Calculated properties

wurtzite GaN in P6$_{3}$mc by HSE06 hybrid DFT → on-site spring constant k$_{min}$ of gallium in the most compliant direction 18.4 eV/Å², intermediate principal value of the onsite force-constant tensor Φ$_{ii}$ of the gallium atom 19.4 eV/Å², on-site spring constant k$_{max}$ of gallium in the direction of greatest stiffness 19.4 eV/Å²
rutile GeO$_{2}$ in P4$_{2}$/mnm, Ga substitutional on Ge ($\mathrm{Ga_{Ge}}$), defect charge of -1 by HSE06 hybrid DFT → on-site spring constant k$_{min}$ of gallium in the most compliant direction 15.9 eV/Å², intermediate principal value of the onsite force-constant tensor Φ$_{ii}$ of the gallium atom 15.9 eV/Å², on-site spring constant k$_{max}$ of gallium in the direction of greatest stiffness 28.2 eV/Å²